Computed values

SrPbAlNbO6 (F-43m) by PBEsol → static ε_r 73.4
HfNb5 (Cmmm), at 7.5 GPa by PBEsol → density of states within about 0.2 eV of the Fermi energy 1.406 states/eV per atom
Nb2MoCo (P4/mmm), +2.4% uniaxial strain along [001] by TASK → density of states within about 0.2 eV of the Fermi energy 0.589 states/eV per atom, average band velocity magnitude at E_F 4.187 10⁵ m/s, spin polarisation in the vicinity of the Fermi level 44.33 %, largest local spin magnetic moment μ_spin 1.683 μB
NaLiTeO4 (I-4), +2.4% uniaxial strain along [110] by G0W0+BSE → E_b^exc of the direct-exciton ground state 2.673 eV, optical gap (lowest bright exciton) 5.371 eV, refractive index n at 589 nm with electron-hole interaction 1.584
LiAgC2 (P-6m2) by PET-OMat-S+D3(BJ) (machine-learned potential) → volume 15.8 Å³ per atom
AgAlTe2 (I-42d), -0.8% uniaxial strain along [110] by PBEsol (remark: doubtful) → static ε_r 10.9
Y3ZnHgIn (I4/mmm) by PET-OMat-S (machine-learned potential) → volume 25.3 Å³ per atom
bcc lithium, +1.2% uniaxial strain along [001] by HISS → calculated band gap E_g 0.00 eV [experimental value: unstrained Li (bcc, Im-3m): band gap 0 eV (a metal, no gap)]
MgZn2PBr3 (Pm), on the lattice of CdZn2PBr3 by evGW@r²SCAN → calculated minimum direct band gap 4.017 eV
EuLaZn3In (P3m1) by HSE03 → magnetic moment 1.23 Bohr magnetons per atom
LaYSeP (R3m) by PET-MAD-S 1.6 (machine-learned potential) → elastic stiffness c44 55.02 GPa, ν_H 0.265, longitudinal wave speed c_L in a polycrystal 4.767 km s⁻¹, transverse elastic wave velocity in the polycrystal 2.694 km s⁻¹, Debye temperature from elastic constants 301.9 K
HgZn4SSe4 (R3m) by optB86b-vdW → calculated minimum direct band gap 0.172 eV